DFT results

crystal & space group & functional & result \\
\hline
Tl$_2$POF$_5$ & I4mm, #107 & r2SCAN+rVV10 shifted to the HSE06 gap & refractive index at 589 nm (across c) 1.77; refractive index at 589 nm (along c) 1.72 \\
SrLa3MgAlO8 & Amm2 & r2SCAN shifted to the HSE06 gap & refractive index at 589 nm (along a) 2.01; refractive index at 589 nm (along b) 2.01; refractive index at 589 nm (along c) 2.07 \\
Ba5Cu2S6 & Pbam & r2SCAN+rVV10 shifted to the HSE06 gap & refractive index at 589 nm (along a) 2.35; refractive index at 589 nm (along b) 2.39; refractive index at 589 nm (along c) 2.43 \\
C$_9$H$_{17}$NO$_6$ & P2$_1$, #4 & r2SCAN+rVV10 shifted to the HSE06 gap & refractive index at 589 nm (at 37° from a) 1.57; refractive index at 589 nm (at 47° from c) 1.62; refractive index at 589 nm (along b) 1.62 \\